First-principles data

formula, symmetry, case, functional, remark, result
SiH3Cl* → SiH2Cl* + H* on Si-terminated NbSi2(10-12) with 13.7 Si/nm² preadsorbed, -, 1.53 nm² surface supercell, optB88-vdW//rev-vdW-DF2, the same calculation in rev-vdW-DF2 missed its lab check on clean surfaces' barriers; the layer has a lower arrangement that the search missed; it binds differently on the clean surface, "energy of the transition state less that on the clean surface, both relative to the gas 1.00 eV"
glassy SiO_x at x = 1.5 (Si44O66 structural model), -, one NH3 molecule, transition-state theory on PBE0-D3(BJ) on r2SCAN+rVV10 geometries, "not checked against measurements; the glass is a bond-switching model; for the intact gas, which may also react with the glass; uncertain by an order of magnitude or more; a real film may be far more permeable; in some cells a lower path may be missing, or the gas only turns or shifts at the saddle, or one of the path's saddles is unconfirmed, so the barrier may be too low", "log10 of the permeability in mol/(m s Pa) (dilute gas, 200 °C, median over 5 cells) -24.9; log10 of the permeability in mol/(m s Pa) (dilute gas, 400 °C, median over 5 cells) -22.2; log10 of the permeability in mol/(m s Pa) (dilute gas, 900 °C, median over 5 cells) -18.9"
clean In0.5Ga0.5As(110) surface, -, "surface As atom (bonded to H, 2 Ga and In; 0.6 Å below the adsorbate-free surface's top heavy atom) beside reacted HCl (split into Cl (on In) and H (on As)), at a coverage of 0.69/nm²", PBEsol ΔSCF on r2SCAN+rVV10 geometries, "its lab check passed, but had no case like this; the alloy is an ordered stand-in; other products may be lower", core-level As 3d5/2 binding-energy shift (relative to the substrate's own line) 0.64 eV
interstitial O near the interfaces of HfO2 on an interfacial SiO2 layer on Si(110), -, "1.1 Å into the amorphous SiO2 film, measured from interface 1 (top (110) surface of Si in contact with SiO2), bonds to Si: 2 at charge 0, 2 at charge -2", HISS, one site in one model; its rebonding leaves an atom further out short of a bond; the defect moves or rebonds away from this site; the same calculation in HSE06 missed its lab check, effective correlation energy U (charge -1) -4.37 eV
a-Ga-Zn-O (cation ratio Ga:Zn = 2:1), -, "Zn atom (neighbours O at 1.94, 2.02 and 2.10 Å; H at 1.63 Å; nearest metal Ga at 2.86 Å; 1.63 Å from the defect) at an O vacancy holding two H (charge +2; as one H on metal and a hydroxyl; the missing O was bonded to 2 Ga and 2 Zn; nearest metals Ga at 1.9 Å, Zn at 1.9 Å, Ga at 2.4 Å, Zn at 2.5 Å and Zn at 3.3 Å)", r2SCAN ΔSCF, "not checked against measurements; a learned potential made the glass; without the cell's charged background, about 0.2 eV higher per unit of positive charge", core-level Zn 2p binding-energy shift (relative to its element's mean in the defect-free film) 0.53 eV
a-InGaZnO (In:Ga:Zn = 3:1:2), -, "H atom (of a hydroxyl; nearest O at 0.993 and 1.72 Å; its O has Zn at 1.92 Å (which has 4 O), In at 2.18 Å (7 O), In at 2.57 Å (6 O)) at an O vacancy holding two H (charge +2; as one H on metal and a hydroxyl; the missing O was bonded to 1 In and 2 Zn; nearest metals Zn at 1.9 Å, Zn at 2.0 Å, In at 2.1 Å, In at 3.3 Å and Ga at 3.4 Å)", LAK on r2SCAN geometries, "such values missed their lab check, which had only other elements; a learned potential made the glass", quadrupole coupling C_Q of ²H 0.205 MHz; field-gradient asymmetry η 0.08
cubic ceria, -, C-on-O substitution (CO), r2SCAN with HSE06 band edges, a charge may not be stable; r2SCAN misplaces the host's 4f levels; an unsure finite-size correction; the host's gap may be too narrow, transition level above valence band (+6/+4) 2.52 eV; transition level below conduction band (+6/+4) 1.11 eV
amorphous SiOCN with 11% H (modelled as Si40O40N18C10H14), -, "reaction Si-N + CH3OH → Si-OCH3 + H-N of one molecule with one Si-N bond, at one 1.74 Å bond picked as typical, with the attacked Si bonded to 2 O and 2 N, and the leaving N to 3 Si at angles of 107° and 124° to the bond, before the molecule comes", r2SCAN+rVV10, the glass is a bond-switching model, Bader charge of the attacked Si 3.18 e; Bader charge of the leaving N -2.32 e
Ru(acac)2(CO)2* → Ru(acac)2(CO)* + CO* step on ruthenium (10-15) bearing 5.9 adsorbed Al atoms per nm², -, "1.69 nm² cell, acac: acetylacetonate", r2SCAN+rVV10//rev-vdW-DF2, the same calculation in rev-vdW-DF2 missed its lab check on clean surfaces' barriers, activation barrier from the adsorbed reactant 1.08 eV; energy of the transition state relative to the gas-phase reactant -4.00 eV
a-In-Zn-O (cation ratio In:Zn = 2:1), -, "O atom (bonded to 3 In; 2.76 Å from the defect) at interstitial H (charge -1; as H on metal; nearest metals Zn at 1.7 Å, In at 2.1 Å, In at 3.0 Å, Zn at 3.3 Å and In at 3.9 Å)", LAK on r2SCAN geometries, such values missed their lab check; a learned potential made the glass; usually not the lowest form at this charge, quadrupole coupling C_Q of ¹⁷O 4.76 MHz
polar Pca2₁ phase of HfO2 with 6.25 cat.% La and compensating vacancies on 1.56% of O sites, -, "ε = 0% (biaxial), (001) film, Hf30La2O63 SQS supercell, uniform P reversal, oxygen moving across the cation planes via a Pbcm structure", DFT (PBEsol), the same calculation in r2SCAN+rVV10 missed its lab check; real films switch at far lower fields, intrinsic coercive field from the path's steepest slope (forward) 18.2 MV/cm; intrinsic coercive field from the path's steepest slope (backward) 17.9 MV/cm
gas-phase ligand-exchange reaction RuH(O)F3 + BH3 → RuH2(O)F2 + BH2F, -, -, ωB97X-D3(BJ), "a species has a lower, rearranged form", "activation entropy at 298 K and 1 bar (from separated reactants, singlet path) -130.0 J/(mol K); zero-point contribution to the activation enthalpy (from separated reactants, singlet path) 7.5 kJ/mol"
a-InGaZnO (In:Ga:Zn = 1:3:6), -, "O atom (bonded to 1 In and 3 Zn; 2.61 Å from the defect) at an O vacancy (charge 0; the missing O was bonded to 1 Ga and 3 Zn; nearest metals Zn at 1.4 Å, Ga at 1.6 Å, Zn at 2.4 Å, Zn at 2.6 Å and Zn at 3.3 Å)", r2SCAN meta-GGA, such values missed their lab check; a learned potential made the glass; includes a lasting rearrangement of the glass, quadrupole coupling C_Q of ¹⁷O 2.48 MHz; field-gradient asymmetry η 0.09
Co, P63/mmc, "step along [-12-10] on the (10-10) surface, unreconstructed, terrace ending in a close pair of planes, one layer high, from the vicinal (20-21) surface with terraces 7.9 Å wide, lowest-energy edge termination in PBEsol, whose least coordinated atom is Co with 8 neighbours", DFT (PBEsol), such dipoles came out smaller than the few measured ones, step dipole moment per period (positive if it lowers the work function) -0.024 D
perovskite BaTiO3 with 2 Ba replaced by Pb in a supercell of 8 formula units, -, "one special quasirandom structure, stress-free, monoclinic Cm", r2SCAN+rVV10, not checked against measurements, largest displacement of O from its ideal site 0.04 Å
NiSi, Pnma, "randomly placed Mo atoms on Ni sites, 12.0 per 100 lattice sites, or 24% of the Ni sites", r2SCAN on PBEsol geometries, "a cell changed shape, which a film might not allow", density of states at the Fermi level 0.37 states/(eV atom)